DFT results

CrNiRuAl in F-43m, 99Ru Mössbauer spectrum by r²SCAN => Ru isomer shift δ (vs. Ru metal) -0.15 mm/s, nuclear quadrupole coupling constant of ruthenium 0.00 mm/s
LiBa₃Ru₂O₉ in No. 63, 99Ru Mössbauer spectrum by r²SCAN => Ru isomer shift δ (vs. Ru metal) 0.18 mm/s, nuclear quadrupole coupling constant of ruthenium -0.49 mm/s, V_zz(Ru) -6.33 ×10²¹ V/m², EFG asymmetry parameter η at the Ru site 0.33